## Co<sub>5</sub>Pd<sub>2</sub> (C2/m), +1.5% biaxial strain in the (100) plane
PBEsol results
net spin moment: 1.31 μB per atom

## NiH<sub>2</sub>O<sub>2</sub>, two-dimensional structure
PBEsol results
net spin moment: 0.40 μB per atom

## TiCrN<sub>2</sub> (P3m1), +1.5% uniaxial strain along [0001]
vdW-DF-cx results
net spin moment: 0.56 μB per atom

## MnSe (I-4m2), -3.6% biaxial strain in the (110) plane
WC results
net spin moment: 0.00 μB per atom